{"formula": "orthorhombic Ti2Cd3O7", "sg": "Cmc2_1", "xc": "an optimally tuned hybrid (PBE-based)", "tuned share of exact exchange at short range [%]": 20.9, "spread of the Wannier function that it's tuned on [Å²]": 1.72}
{"formula": "tetragonal InScS3", "sg": "I4_1/amd", "xc": "an optimally tuned hybrid (PBE-based)", "tuned share of exact exchange at short range [%]": 29.9, "spread of the Wannier function that it's tuned on [Å²]": 2.11}
{"formula": "monoclinic NbInO4", "sg": "P2/c", "xc": "an optimally tuned hybrid (PBE-based)", "tuned share of exact exchange at short range [%]": 22.2, "spread of the Wannier function that it's tuned on [Å²]": 1.15}
{"formula": "orthorhombic Ga2ZnGeN4", "sg": "Pmn2_1", "xc": "an optimally tuned hybrid (PBE-based)", "tuned share of exact exchange at short range [%]": 21.9, "spread of the Wannier function that it's tuned on [Å²]": 1.56}
{"formula": "orthorhombic TiBi2O5", "sg": "Cmc2_1", "xc": "an optimally tuned hybrid (PBE-based)", "tuned share of exact exchange at short range [%]": 21.3, "spread of the Wannier function that it's tuned on [Å²]": 1.09}
{"formula": "trigonal SnCu2BaS4", "sg": "P3_121", "xc": "an optimally tuned hybrid (PBE-based)", "tuned share of exact exchange at short range [%]": 26.4, "spread of the Wannier function that it's tuned on [Å²]": 0.75}
{"formula": "trigonal PdK2C2", "sg": "P-3m1", "xc": "an optimally tuned hybrid (PBE-based)", "tuned share of exact exchange at short range [%]": 27.1, "spread of the Wannier function that it's tuned on [Å²]": 1.46}
{"formula": "orthorhombic ordered Ba0.5Ca0.5ZrO3", "sg": "Imm2", "xc": "an optimally tuned hybrid (PBE-based)", "tuned share of exact exchange at short range [%]": 24.6, "spread of the Wannier function that it's tuned on [Å²]": 1.70}
{"formula": "triclinic Ga3Sr3N5", "sg": "P-1", "xc": "an optimally tuned hybrid (PBE-based)", "tuned share of exact exchange at short range [%]": 18.7, "spread of the Wannier function that it's tuned on [Å²]": 1.97}
{"formula": "orthorhombic RuSi2", "sg": "Cmce", "xc": "an optimally tuned hybrid (PBE-based)", "tuned share of exact exchange at short range [%]": 6.3, "spread of the Wannier function that it's tuned on [Å²]": 1.98}
{"formula": "wurtzite MgTe", "sg": "P6_3mc", "xc": "an optimally tuned hybrid (PBE-based)", "tuned share of exact exchange at short range [%]": 43.3, "spread of the Wannier function that it's tuned on [Å²]": 2.91}
{"formula": "rhombohedral Sc4Sr3O9", "sg": "R32", "xc": "an optimally tuned hybrid (PBE-based)", "tuned share of exact exchange at short range [%]": 26.7, "spread of the Wannier function that it's tuned on [Å²]": 1.28}
{"formula": "ZnTe", "xc": "an optimally tuned hybrid (PBE-based)", "tuned share of exact exchange at short range [%]": 31.2, "spread of the Wannier function that it's tuned on [Å²]": 3.52}
{"formula": "chalcopyrite MgGeAs2", "xc": "an optimally tuned hybrid (PBE-based)", "tuned share of exact exchange at short range [%]": 26.5, "spread of the Wannier function that it's tuned on [Å²]": 3.26}
{"formula": "gahnite (Al2ZnO4)", "xc": "an optimally tuned hybrid (PBE-based)", "tuned share of exact exchange at short range [%]": 33.9, "spread of the Wannier function that it's tuned on [Å²]": 0.84}
{"formula": "BaGa2GeS6", "sg": "P1", "xc": "an optimally tuned hybrid (PBE-based)", "tuned share of exact exchange at short range [%]": 29.8, "spread of the Wannier function that it's tuned on [Å²]": 2.37}
{"formula": "tetragonal SnGaAgSe4", "sg": "I-4", "xc": "an optimally tuned hybrid (PBE-based)", "tuned share of exact exchange at short range [%]": 29.3, "spread of the Wannier function that it's tuned on [Å²]": 2.42}
{"formula": "wurtzite-stannite MgCu2SiS4", "xc": "an optimally tuned hybrid (PBE-based)", "tuned share of exact exchange at short range [%]": 25.8, "spread of the Wannier function that it's tuned on [Å²]": 3.41}
{"formula": "stannite InZn2CuSe4", "xc": "an optimally tuned hybrid (PBE-based)", "tuned share of exact exchange at short range [%]": 32.4, "spread of the Wannier function that it's tuned on [Å²]": 2.81}
{"formula": "trigonal LaGeBO5", "sg": "P3_1", "xc": "an optimally tuned hybrid (PBE-based)", "tuned share of exact exchange at short range [%]": 28.4, "spread of the Wannier function that it's tuned on [Å²]": 1.09}
{"formula": "cubic ordered In0.75Al0.25P", "sg": "P-43m", "xc": "an optimally tuned hybrid (PBE-based)", "tuned share of exact exchange at short range [%]": 23.2, "spread of the Wannier function that it's tuned on [Å²]": 3.41}
{"formula": "trigonal GeAs4Se7", "sg": "P-3m1", "xc": "an optimally tuned hybrid (PBE-based)", "tuned share of exact exchange at short range [%]": 19.4, "spread of the Wannier function that it's tuned on [Å²]": 5.63}
{"formula": "Cu3PS4", "sg": "Pmn21", "xc": "an optimally tuned hybrid (PBE-based)", "tuned share of exact exchange at short range [%]": 24.3, "spread of the Wannier function that it's tuned on [Å²]": 3.50}
{"formula": "orthorhombic TaZn2N3", "sg": "Cmc2_1", "xc": "an optimally tuned hybrid (PBE-based)", "tuned share of exact exchange at short range [%]": 19.0, "spread of the Wannier function that it's tuned on [Å²]": 1.79}